We ran HSE06 on H_Se point defect in suspended monolayer 1T-PtSe2 (remark: such sites, shapes and spins missed their lab check) and found that its nearest-neighbor distance of the H atom (to Pt) in the -1 charge state is 1.56 Å and its Bader net charge on hydrogen in charge state -1 is -0.03 e.